DFT results

compound	symmetry	case	functional	result
MgCd3S3Te	Cm	neutral S vacancy (site 4 of 6), 32-atom cell	HSE06	calculated widest gap near the Fermi level 1.677 eV; calculated gap between filled and empty levels 1.677 eV
RbBaBr3(100)	Pmmn	12.2 Å film	vdW-DF3-opt2	electron affinity 1.98 eV